DFT results

Compound & Symmetry & Case & Method & Remark & Result \\
\hline
gaseous Sb(vinyl)3 & - & name: trivinylantimony & ωB97X-D3(BJ) & - & Sb Hirshfeld charge 0.30 e; Hirshfeld charge on each vinyl ligand -0.10 e \\
aqueous conversion of [Hg(C2H3O2)(H2O)3]⁺ (roughly trigonal bipyramidal, singlet, ligand bound by 2 carboxyl O) to [Hg(C2H3O2)(H2O)4]⁺ (square pyramidal, singlet, ligand bound by 1 carboxyl O) & - & balanced by liquid water; ligand, in any protonation state: acetate & PBE0-D3(BJ)/SMD//B3LYP-D4 with no outer waters & not checked against measurements & standard free energy change ΔG° at 25 °C 6.2 kJ mol⁻¹ \\
AlN & P63mc & recoiling N atom, wurtzite structure, bonded to 4 Al, 192-atom cell at 0 K, kicked about 3° off [0001], 69° from pointing at a bonded neighbour, on a line that passes 0.2 Å from the Al atom 3.1 Å ahead, one trajectory after a recoil of 74 eV & r2SCAN molecular dynamics & - & distance of the primary knock-on atom (PKA) from its initial position at 25.91 fs 2.27 Å; distance of the primary knock-on atom (PKA) from its initial position at 38.98 fs 2.77 Å; distance of the primary knock-on atom (PKA) from its initial position at 60.11 fs 3.32 Å; distance of the primary knock-on atom (PKA) from its initial position at 86.79 fs 3.55 Å; distance of the primary knock-on atom (PKA) from its initial position at 131.58 fs 3.58 Å; distance of the primary knock-on atom (PKA) from its initial position at 195.49 fs 3.50 Å \\
H-covered Si(100)-p(2×1) with all dimers doubly occupied (one H per dimer Si) & - & O atom (in C3H6O2; bonded to H and C) of reacted EtCOOH (inserted into a surface Si-Si bond), surface concentration Γ = 0.85 nm⁻² & r2SCAN+rVV10 & other products may be lower & r(O-H) 0.97 Å; r(O-C) 1.42 Å; vertical position with respect to the top non-H surface atom prior to adsorption 1.8 Å \\
Sc at the fcc Rh Σ5 (210)[001] symmetric tilt GB & - & solute coverage of one atom per 0.81 nm² & RPBE & only its sign in r2SCAN was checked against measurements & Rice-Wang change in work of separation per solute atom, solute at its most stable site on either fracture surface (negative if embrittling) -0.13 eV \\
zirconium orthosilicate & I4_1/amd & substitutional yttrium impurity at the zirconium site, charge-state-specific ground-state geometry & DD-r2SCAN & not checked against measurements & relaxation volume in charge state 0 9.4 Å^3 \\
gas-phase reaction SiH3(NsBu2) + H2O → SiH2(NsBu2)(OH) + H2 & - & - & r2SCAN-D4//PBE0-D3(BJ) & not checked against measurements; the barrier from the reactants' complex may be much higher & enthalpy of activation at 298 K (one step, relative to separated reactants) 116.5 kJ mol⁻¹ \\
gas-phase reaction BEt3 + HF → BEt2F + C2H6 & - & - & r2SCAN-D4//PBE0-D3(BJ) & - & enthalpy change of the reaction at 298 K -151.9 kJ mol⁻¹ \\